HfZr2Pt4Bi4 (space group I-42m), shear strain of +3.38% between the [100] and [001] directions | DFT (PBEsol) | energy relative to the unstrained cell 3.891 meV/atom | shear stress 1.529 GPa
A15 Ta3Au, (111)-plane biaxial strain: -3%, cell clamped out of plane | EAM (force field) | energy relative to the unstrained cell 39.36 meV/atom | mean in-plane stress, positive in tension -11.30 GPa
CrSn2 (space group P6222), ε_biax = -1.5% in the (0001) plane | SevenNet-0 (machine-learned potential) | energy relative to the unstrained cell 2.233 meV/atom | mean in-plane stress, positive in tension -1.122 GPa
TaTiCo3Cu (space group R3m), +1.6% uniaxial strain along [0001] | EAM (force field) | energy relative to the unstrained cell 2.025 meV/atom | uniaxial stress, positive in tension 3.084 GPa